PET-OMat-S (machine-learned potential) run on YSc₂Zn (space group P4mm, no. 99), neutral scandium vacancy (VSc) (13-fold site), supercell size: 32 atoms, reference: pure elements finished: formation energy E_f = 1.67 eV
r2SCAN+rVV10 run on CuGaSiO₄ (space group I2₁2₁2₁, no. 24), neutral fluorine interstitial defect (Fᵢ), supercell size: 28 atoms, reference: pure elements (remark: doubtful: it includes the strain energy of another functional's geometry) finished: formation energy E_f = -2.73 eV
PET-OMat-S (machine-learned potential) run on Lu2Te3 (space group R-3), neutral Te vacancy, 30-atom cell, Te-rich finished: formation energy E_f = 3.61 eV
BEEF-vdW run on ordered MoReS₃.₅Se₀.₅ (space group Pm, no. 6), neutral molybdenum vacancy (VMo) (next to 5 S and 1 Se), supercell size: 24 atoms, reference: pure elements (remark: doubtful: it includes the strain energy of another functional's geometry) finished: formation energy E_f = 3.90 eV
PET-OMat-S (machine-learned potential) run on Hf3Co2Ga4 (space group P3), neutral Co vacancy (next to 3 Ga and 6 Hf), 27-atom cell, from the pure elements finished: formation energy E_f = 1.69 eV
HSE06 run on CrCo₂Ga (space group P4/mmm, no. 123), neutral hydrogen interstitial defect (Hᵢ), supercell size: 32 atoms, reference: pure elements (remark: doubtful: it includes the strain energy of another functional's geometry) finished: formation energy E_f = -0.25 eV
r2SCAN+D3(BJ)-ATM run on indium orthophosphate (InPO₄) (space group I4₁/amd, no. 141), neutral indium vacancy (VIn), supercell size: 36 atoms, reference: pure elements (remark: doubtful: it includes the strain energy of another functional's geometry) finished: formation energy E_f = 10.26 eV
LDA run on Rb₂PbTe₂ (space group Ibam, no. 72), neutral tellurium vacancy (VTe), supercell size: 30 atoms, reference: pure elements (remark: doubtful: it includes the strain energy of another functional's geometry) finished: formation energy E_f = 1.93 eV
LDA run on Nb10Sn7 (space group P-31m), neutral O interstitial, 34-atom cell, Sn-rich (remark: doubtful: it includes the strain energy of another functional's geometry) finished: formation energy E_f = -3.42 eV
HSE06 run on Zr2PtNi3Si4 (space group P-4m2), neutral Si-on-Pt antisite, 40-atom cell, from the pure elements (remark: doubtful: it includes the strain energy of another functional's geometry) finished: formation energy E_f = 1.93 eV
r2SCAN+rVV10 run on Fr₂AgAuCl₆ (space group I4/mmm, no. 139), neutral chlorine vacancy (VCl) (next to 1 Ag), supercell size: 30 atoms, reference: pure elements (remark: doubtful: it includes the strain energy of another functional's geometry) finished: formation energy E_f = 2.06 eV
r2SCAN+SOC run on MgZn2-type ScTc₂, neutral technetium vacancy (VTc) (6-fold site), 36-atom simulation cell, Sc-rich chemical potentials (remark: doubtful: it includes the strain energy of another functional's geometry) finished: formation energy E_f = 2.34 eV